With rev-vdW-DF2, we obtain for an ordered monolayer of the silanetriol C11H26O4Si (O-H* + R-Si(OH)3 → O-Si(OH)2R* + H2O, R = 11-hydroxyundecyl) on α-cristobalite SiO2(101) (4.9 single silanols/nm²) (4.9 × 10¹⁴ molecules/cm², 2 per cell) (remark: not checked against measurements; the silanes aren't cross-linked) a reaction energy per molecule relative to the uncoated surface and gas-phase molecules (negative = favorable) of -1.66 eV and a reaction energy per unit area relative to the uncoated surface and gas-phase molecules (negative = favorable) of -8.1 eV/nm².
With r2SCAN meta-GGA, we obtain for an O atom (bonded to 2 Ga at 1.82 to 1.85 Å) in non-crystalline InGaZnO4 formed by cooling at 270 kelvin per picosecond (undefected host, quenched structure no. 6) (remark: such values missed their lab check; a learned potential made the glass; the sign means little, as η is near 1) a ¹⁷O quadrupole coupling constant (C_Q) of 4.62 MHz and an asymmetry parameter η of the electric field gradient tensor of 1.